DFT results

Crystal, Method, Shortest C–Ir bond length between adsorbate and surface [Å], Largest C-N bond length inside the adsorbate [Å], Intra-adsorbate N–H bond length [Å], Intra-adsorbate C–H bond length [Å]
adsorbed CHNHC on Ir(111), rev-vdW-DF2, 1.96, 1.42, 1.02, 1.09